formula; symmetry; method; remark; energy of mixing from CsZnInCl6 and CsZnInBr6 in the P312 structure [meV/atom]
CsZnInBr4Cl2; C2; revTPSS; doubtful: it includes the strain energy of another functional's geometry; 0.284